Zn2MgN2 (P-3m1), (10-11)-oriented surface, 5.1 Å thick | r2SCAN+D3(BJ) | electron affinity: 3.2 eV
CdHgTe2 (I-42d), (110) surface, 11.5 Å film | BLYP | electron affinity: 3.9 eV
Li6S2Se (I4/mmm), (101)-oriented surface, 4.0 Å thick | HSE | electron affinity: 1.5 eV
hexagonal LiIO3, (10-10)-oriented surface, 18.7 Å thick | SCAN | electron affinity: 2.9 eV
Cu2InGaSe2Te2 (C2), (100) surface, 5.9 Å film | HSE | electron affinity: 3.5 eV
Sc2S3 (R-3c), (10-10)-oriented surface, 7.4 Å thick | r2SCAN+rVV10 | electron affinity: 4.6 eV
Bi2Se2Te, S atom occupying a Se lattice site (S_{Se}) (3-fold site) in a sheet, 12.5% S substitution | GGA-PBEsol (remark: doubtful) | electron affinity: 4.5 eV
Y2CBr2 (R-3m), two-dimensional structure, 1 ML | HSE06+D3 | electron affinity: 4.6 eV